orthorhombic antipolar ZrO₂ (space group No. 61, Pbca) containing thulium on 12.5% of its cation sites and charge-balancing oxygen vacancies on 3.12% of its O sites, zero stress, one Zr₂₈Tm₄O₆₂ special quasirandom structure (SQS) | r2SCAN+rVV10 | average Bader charge of Tm 2.21 e | average Bader charge of Zr 2.68 e | average Bader charge of O -1.35 e